With RPBE on r2SCAN geometries, we obtain for Fe on Cu's site at the intrinsic stacking fault on (111) in Cu (Fm-3m) (remark: not checked against measurements) an E_seg at the site nearest the fault plane, negative for binding of 0.047 eV and a minimum segregation energy among sites near the fault, negative if attractive of -0.002 eV.
Calculations on zinc blende Ga0.75Sc0.25N with B on 2.08% of the cation sites (stress-free, one quasi-random Ga35Sc12BN48 cell) with DFT (PBEsol) (remark: not checked against measurements) yield a relative energy with respect to the wurtzite phase of 43.7 meV per formula unit.
With B2GP-PLYP-D3(BJ)//ωB97X-D3(BJ), we obtain for dissociative electron attachment to gas-phase CrS producing Cr⁻ and S (remark: not checked against measurements) a thermodynamic threshold energy at 0 K of 2.49 eV.
With unimolecular rate theory on r2SCAN-D4//PBE0-D3(BJ), we obtain for gaseous MoOI2 (p = 10 Pa, p(N2) = 100 Pa) (remark: the same calculation in ωB97M-V missed its lab check on main-group rates) a log k upper limit (base 10, k in s⁻¹) for total one-step unimolecular decomposition at 100 °C of -28.8, a log k upper limit (base 10, k in s⁻¹) for total one-step unimolecular decomposition at 200 °C of -20.2, a log k upper limit (base 10, k in s⁻¹) for total one-step unimolecular decomposition at 300 °C of -14.6 and a log k upper limit (base 10, k in s⁻¹) for total one-step unimolecular decomposition at 400 °C of -10.8.